PBE0 run on InAl5P3As3 (Pm) (remark: doubtful: it includes the strain energy of another functional's geometry) finished: energy of mixing from In2PAs and Al2PAs in the Pm structure = 11.69 meV/atom